Calculated properties

Crystal  Space group  Functional  Remark  Formation energy [eV/atom]
Mo2IrCo  P4/mmm  r²SCAN  -  -0.04
CsSnBi  P6_3mc  PET-MAD-S 1.6 (machine-learned potential)  -  -0.38
SrSnS2F  P4/nmm  PET-MAD-S 1.6 (machine-learned potential)  -  -2.00
Sr2CuAsO  P2_1/m  SOGGA11  -  -1.29
ordered Ta0.5Nb0.5  R-3m  OFR2  -  0.12
Zr6AlGaSe2  Amm2  BLYP  doubtful: it includes the strain energy of another functional's geometry  -0.63
Cu3Pd3In2SnSb  Pm  PBEsol  -  -0.23
MgCoGa2  P2_1/c  HSE06  doubtful: it includes the strain energy of another functional's geometry  -0.15
Sc2ZnAl3  Pmm2  HSE06  -  -0.51
Rb2LiCrI6  P-3m1  HSE06  -  -1.28
Pt6CuAgZn  Fmm2  HSE06  -  -0.20
Tl2TaCl6  P-3m1  vdW-DF-C09  -  -1.41
TiMnSb  P4/nmm  r²SCAN  -  -0.23
Ca3Pd2Au  Cmmm  HSE06  doubtful: it includes the strain energy of another functional's geometry  -0.75
LaPdAuAg  R3m  PBEsol  -  -0.53
Ca2Zn3In  Cm  r²SCAN  -  -0.38